Computed values

According to r2SCAN, Be2AlB in Cmcm has a heat of formation of 0.06 eV per atom.
At the r2SCAN+D3 level, (C3H4N2)(C2N2S4) in P1 shows a magnetic moment per atom of 0.00 μB per atom.
At the r2SCAN+rVV10 level, WBS in P-3m1 shows a magnetic moment per atom of 0.00 μB per atom.
At the r2SCAN level, ZrUN2 in I4_1/amd shows a theoretical density of 11.08 g/cm³, an E_hull (compound itself excluded from the hull) of 69 meV atom⁻¹, a cohesive energy of the solid of 6.90 eV per atom and a density of states at the Fermi level of 0.44 per eV per atom.
At the HSE06 level, BaPdF4 in Cmc21 shows a theoretical bandgap of 3.86 eV.
According to r2SCAN+rVV10, Ru2KAs2 in I4/mmm has a heat of formation of -0.46 eV per atom.
At the r2SCAN level, ScCuBa2O4 in P4/mmm shows a compression modulus of 97 GPa.
According to r2SCANh, InFeSr2O5 in Ima2 has a theoretical bandgap of 3.17 eV.
At the r2SCAN+rVV10 level, Fe3Rb3Cl13 in P2 (remark: the magnetic order is undecided) shows a highest magnetic moment on any atom of 3.81 μ_B, a magnetization of 0.08 T and an energy change from FM to the most stable non-FM ordering of -1 meV per magnetic atom.
According to r2SCAN, Cu2GeP2 in I-42d (spin polarisation off) has a theoretical density of 5.30 g/cm³, a cohesive energy of the solid of 3.71 eV per atom and a density of states at the Fermi level of 0.04 per eV per atom.
At the HSEsol level, PdK2Cl5 in P4/mmm shows a heat of formation of -1.38 eV per atom.
At the PBE+U level, MnCsCl4 in R-3 shows a theoretical density of 2.75 g/cm³.